formula & space group & theory & result \\
\hline
orthorhombic Cu1 La2 Pt1 Zn4 & Amm2 & r2SCAN meta-GGA & D(EF) with spin-orbit interaction 0.42 per eV per atom; E_coh (SOC) 3.37 eV atom⁻¹ \\
Sr3Pd7Au2 & R-3m & r2SCAN meta-GGA & D(EF) with spin-orbit interaction 0.43 per eV per atom \\
tetragonal B2 Fe1 Ir5 Mg2 & P4/mbm & r2SCAN meta-GGA & D(EF) with spin-orbit interaction 0.27 per eV per atom; E_coh (SOC) 5.71 eV atom⁻¹ \\
orthorhombic Bi1 Cr1 Mg14 & Amm2 & r2SCAN meta-GGA & D(EF) with spin-orbit interaction 0.36 per eV per atom \\
tetragonal Fe1 La3 Sn1 & P4mm & r2SCAN meta-GGA & D(EF) with spin-orbit interaction 0.49 per eV per atom \\
trigonal Co1 F1 Na2 Te2 & P3̄m1 & r2SCAN meta-GGA & D(EF) with spin-orbit interaction 0.19 per eV per atom \\
monoclinic Ca2 Pt2 Si1 & C2/c & r2SCAN meta-GGA & D(EF) with spin-orbit interaction 0.42 per eV per atom; E_coh (SOC) 4.89 eV atom⁻¹ \\
MgZn3Sb3 & R-3 & r2SCAN meta-GGA & D(EF) with spin-orbit interaction 0.28 per eV per atom \\